Within r²SCAN+SOC, ordered BaZn0.5Mg0.5 (space group Imm2) is found to have a density of states within about 0.2 eV of the Fermi energy of 0.951 states/eV per atom and a mean Fermi speed of 3.608 10⁵ m/s.
Within MACE-MPA-0 (machine-learned potential), Fe5Sn7 (space group I4mm) is found to have a volume of 18.9 Å3/atom.
4Hc-TaSe2 (+1% biaxial strain in the (0001) plane) was studied in HLE17, where its density of states within about 0.4 eV of the Fermi energy equals 0.723 states/eV per atom.
Within GGA-PBEsol, Fe2Si (space group P-3m1) (spins ferromagnetic) is found to have a calculated E_g of 0.00 eV.
C10H6O6 (space group C2/c) was studied in rVV10, where its lowest zone-center optical phonon frequency (negative if imaginary) equals 53.11 cm^-1.
Within PET-OMat-S (machine-learned potential), chalcopyrite CuBSe2 (space group I-42d) (+1% biaxial strain in the (100) plane, other dimensions held) is found to have a strain energy E_s of 1.994 meV/atom and a half-trace of the in-plane stress tensor (compression negative) of 1.842 GPa.
C6Br6 (space group P2_1/c) was studied in HSE06+D3(BJ), where its volume equals 20.8 Å3/atom.
Within MACE-MPA-0 (machine-learned potential), CaLuCuS3 (space group Cmcm) is found to have a formation enthalpy of -1.65 eV per atom.